R3m-phase InGaZnO4 doped on the In site at Al/(Al + In) = 25 at.% (3.1×10²¹ Al atoms/cm³), Ga and Zn on separate crystal planes, periodically arranged neutral dopants, cell fixed to the undoped r2SCAN one, spin-orbit interaction omitted by TASK on r²SCAN geometries (remark: not checked against measurements) → doping-induced valence band edge shift (aligned at the host cores) 0.047 eV, valence-band-edge spectral weight after doping 97 %, projection of the VBM state onto Al 0.0 %, EC(doped) − EC(undoped) with the host cores aligned 0.101 eV, conduction-band-edge spectral weight after doping 99 %, proportion of the CBM wavefunction residing on Al 2.1 %
GaN (P63mc) with Zn on 1.39% of the Ga sites (6.1×10²⁰ cm⁻³), periodic array of neutral dopants, at the undoped r2SCAN lattice, no spin-orbit coupling by TASK on r²SCAN geometries (remark: not checked against measurements) → doping-induced valence band edge shift (aligned at the host cores) 0.103 eV, valence-band-edge spectral weight after doping 79 %, projection of the VBM state onto Zn 4.6 %, EC(doped) − EC(undoped) with the host cores aligned 0.034 eV, conduction-band-edge spectral weight after doping 100 %, proportion of the CBM wavefunction residing on Zn 0.3 %
Si3Ge (P-4m2) with P on 0.694% of the Si sites (2.5×10²⁰ cm⁻³), ordered alloy, periodic array of neutral dopants, site beside 4 Si, at the undoped r2SCAN lattice, site symmetry -42m, no spin-orbit coupling by r2SCAN (remark: not checked against measurements; another form is close in energy, and other methods may prefer it) → doping-induced valence band edge shift (aligned at the host cores) -0.014 eV, valence-band-edge spectral weight after doping 98 %, projection of the VBM state onto P 0.3 %, EC(doped) − EC(undoped) with the host cores aligned -0.016 eV, conduction-band-edge spectral weight after doping 100 %, proportion of the CBM wavefunction residing on P 0.4 %
SnO2 (P42/mnm) with Cl on 1.56% of the O sites (8.6×10²⁰ cm⁻³), periodic array of neutral dopants, at the undoped r2SCAN lattice, site symmetry mm2, no spin-orbit coupling by TASK on r²SCAN geometries (remark: not checked against measurements; another form is close in energy, and other methods may prefer it) → doping-induced valence band edge shift (aligned at the host cores) -0.019 eV, valence-band-edge spectral weight after doping 96 %, projection of the VBM state onto Cl 0.6 %, EC(doped) − EC(undoped) with the host cores aligned -0.040 eV, conduction-band-edge spectral weight after doping 99 %, proportion of the CBM wavefunction residing on Cl 0.8 %
Si3Ge (P-4m2) with a substitutional In concentration of 7.5×10²⁰/cm³ (2.08% of Si lattice sites), ordered alloy, periodic array of neutral dopants, site beside 2 Si and 2 Ge, at the undoped r2SCAN lattice, site symmetry mm2, no spin-orbit coupling by HSE06 on r²SCAN geometries (remark: not checked against measurements; another form is close in energy, and other methods may prefer it) → doping-induced valence band edge shift (aligned at the host cores) 0.200 eV, valence-band-edge spectral weight after doping 89 %, projection of the VBM state onto In 5.3 %, EC(doped) − EC(undoped) with the host cores aligned 0.043 eV, conduction-band-edge spectral weight after doping 97 %, proportion of the CBM wavefunction residing on In 1.2 %
Sn-substituted In2O3 (Ia-3, 6.25% of the In sublattice, dopant concentration 1.9×10²¹ cm⁻³), ordered neutral dopants, site CN = 6 (O neighbors), undoped-host lattice (r2SCAN), site sym. -3, w/o SOC by LAK on r²SCAN geometries (remark: not checked against measurements; another form is close in energy, and other methods may prefer it) → doping-induced valence band edge shift (aligned at the host cores) -0.082 eV, valence-band-edge spectral weight after doping 95 %, projection of the VBM state onto Sn 0.4 %, EC(doped) − EC(undoped) with the host cores aligned -0.142 eV, conduction-band-edge spectral weight after doping 98 %, proportion of the CBM wavefunction residing on Sn 4.6 %
SnO2 (P42/mnm) heavily doped with Sb to 1.1×10²¹ cm⁻³ (4.17% substitution of Sn), periodic neutral impurities, r2SCAN lattice of the undoped host, spin-orbit coupling neglected by LAK on r²SCAN geometries (remark: not checked against measurements) → doping-induced valence band edge shift (aligned at the host cores) -0.046 eV, valence-band-edge spectral weight after doping 99 %, projection of the VBM state onto Sb 0.0 %, EC(doped) − EC(undoped) with the host cores aligned -0.181 eV, conduction-band-edge spectral weight after doping 98 %, proportion of the CBM wavefunction residing on Sb 5.5 %
F-43m SiGe host with tin incorporated at 3.7% of the germanium lattice positions (8.7×10²⁰ cm⁻³), atomically ordered alloy, neutral dopants on a regular lattice, r2SCAN cell of the dopant-free crystal, SOC off by r2SCAN (remark: not checked against measurements) → doping-induced valence band edge shift (aligned at the host cores) 0.038 eV, valence-band-edge spectral weight after doping 98 %, projection of the VBM state onto Sn 4.3 %, EC(doped) − EC(undoped) with the host cores aligned 0.005 eV, conduction-band-edge spectral weight after doping 99 %, proportion of the CBM wavefunction residing on Sn 2.1 %
F-substituted β-Ga2O3 (C2/m, F on O sites, F/(F+O) = 2.78 at.%, 1.6×10²¹ cm⁻³), ordered neutral dopants, 3 Ga neighbors (1 tetrahedral), undoped-host lattice (r2SCAN), site sym. m, w/o SOC by LAK on r²SCAN geometries (remark: not checked against measurements; another form is close in energy, and other methods may prefer it) → doping-induced valence band edge shift (aligned at the host cores) -0.047 eV, valence-band-edge spectral weight after doping 93 %, projection of the VBM state onto F 0.1 %, EC(doped) − EC(undoped) with the host cores aligned -0.138 eV, conduction-band-edge spectral weight after doping 99 %, proportion of the CBM wavefunction residing on F 0.8 %
3C-SiC (F-43m) with P on 1.56% of the Si sites (7.6×10²⁰ cm⁻³), periodic array of neutral dopants, at the undoped r2SCAN lattice, no spin-orbit coupling by LAK on r²SCAN geometries (remark: not checked against measurements) → doping-induced valence band edge shift (aligned at the host cores) -0.021 eV, valence-band-edge spectral weight after doping 98 %, projection of the VBM state onto P 0.3 %, EC(doped) − EC(undoped) with the host cores aligned -0.055 eV, conduction-band-edge spectral weight after doping 99 %, proportion of the CBM wavefunction residing on P 2.7 %
Se-substituted β-Ga2O3 (C2/m, Se on O sites, Se/(Se+O) = 2.78 at.%, 1.6×10²¹ cm⁻³), periodic array of neutral dopants, site beside 3 Ga (1 of them tetrahedral), at the undoped r2SCAN lattice, no spin-orbit coupling by TASK on r²SCAN geometries (remark: not checked against measurements) → doping-induced valence band edge shift (aligned at the host cores) -0.125 eV, valence-band-edge spectral weight after doping 72 %, projection of the VBM state onto Se 2.0 %, EC(doped) − EC(undoped) with the host cores aligned 0.127 eV, conduction-band-edge spectral weight after doping 96 %, proportion of the CBM wavefunction residing on Se 1.6 %
R3m-phase InGaZnO4 doped on the Zn site at Be/(Be + Zn) = 11.1 at.% (1.4×10²¹ Be atoms/cm³), Ga and Zn on separate crystal planes, periodically arranged neutral dopants, cell fixed to the undoped r2SCAN one, spin-orbit interaction omitted by LAK on r²SCAN geometries (remark: not checked against measurements) → doping-induced valence band edge shift (aligned at the host cores) -0.073 eV, valence-band-edge spectral weight after doping 82 %, projection of the VBM state onto Be 0.1 %, EC(doped) − EC(undoped) with the host cores aligned 0.010 eV, conduction-band-edge spectral weight after doping 100 %, proportion of the CBM wavefunction residing on Be 0.6 %
SnO2 (P42/mnm) heavily doped with Zr to 1.1×10²¹ cm⁻³ (4.17% substitution of Sn), periodic neutral impurities, r2SCAN lattice of the undoped host, spin-orbit coupling neglected by LAK on r²SCAN geometries (remark: not checked against measurements) → doping-induced valence band edge shift (aligned at the host cores) -0.003 eV, valence-band-edge spectral weight after doping 100 %, projection of the VBM state onto Zr 0.0 %, EC(doped) − EC(undoped) with the host cores aligned 0.178 eV, conduction-band-edge spectral weight after doping 94 %, proportion of the CBM wavefunction residing on Zr 0.6 %
Si3Ge (P-4m2) at a substitutional N doping level of 1.5×10²¹/cm³ (12.5% of Ge positions), ordered alloy, periodic array of neutral dopants, at the undoped r2SCAN lattice, site symmetry m, no spin-orbit coupling by HSE06 on r²SCAN geometries (remark: not checked against measurements; another form is close in energy, and other methods may prefer it) → doping-induced valence band edge shift (aligned at the host cores) -0.082 eV, valence-band-edge spectral weight after doping 79 %, projection of the VBM state onto N 3.1 %, exchange splitting of the valence band maximum (minority minus majority spin) -0.031 eV
GaN:S (P6₃mc) with [S] = 9.2×10²⁰ cm⁻³ (2.08% of N sites), periodic neutral impurities, r2SCAN lattice of the undoped host, spin-orbit coupling neglected by TASK on r²SCAN geometries (remark: not checked against measurements) → doping-induced valence band edge shift (aligned at the host cores) -0.034 eV, valence-band-edge spectral weight after doping 98 %, projection of the VBM state onto S 1.0 %, EC(doped) − EC(undoped) with the host cores aligned -0.025 eV, conduction-band-edge spectral weight after doping 98 %, proportion of the CBM wavefunction residing on S 0.7 %
InGaZnO4 (space group R3m) with 6.25% Ge substitution on the Ga sublattice (7.7×10²⁰ cm⁻³), Ga and Zn on separate crystal planes, periodically arranged neutral dopants, cell fixed to the undoped r2SCAN one, spin-orbit interaction omitted by LAK on r²SCAN geometries (remark: not checked against measurements) → doping-induced valence band edge shift (aligned at the host cores) -0.031 eV, valence-band-edge spectral weight after doping 97 %, projection of the VBM state onto Ge 0.0 %, EC(doped) − EC(undoped) with the host cores aligned -0.077 eV, conduction-band-edge spectral weight after doping 99 %, proportion of the CBM wavefunction residing on Ge 2.1 %